First-principles data

[r2SCAN meta-GGA] Li1 N8 Ti7 [Pmmm], neutral nitrogen-site vacancy, at the N-rich extreme: E_form = 3.0 eV
[r2SCAN meta-GGA] Ca1 Fe4 K1 P4 [P4/mmm]: ΔHf = -0.6 eV per atom